Ta2VTiC2 (#156) by MACE-MPA-0 (machine-learned potential) => formation energy -0.59 eV per atom
cubic boron arsenide (#216), (111) in-plane biaxial strain of +1.2% by GW (G0W0@PBEsol) => calculated smallest direct gap 3.922 eV; vs experiment: unstrained BAs (F-43m): smallest direct gap = 4.12 eV (298 K, ellipsometry)